DFT results

formula & case & theory & remark & energy released per atom when isolated adatoms aggregate into the cluster (positive if exothermic) [eV] & adatom detachment energy (one atom, final state an isolated adatom) [eV] & cluster binding energy per atom with respect to atoms in vacuum (> 0 if bound) [eV] \\
\hline
adsorbed indium cluster of 3 atoms on clean AlN(10-10) & lowest-energy structure found, unreacted with the surface & rev-vdW-DF2 & the same calculation in r2SCAN+rVV10 missed its lab check; a cluster changed between flat and heaped in this method & 0.28 & 0.61 & 2.27 \\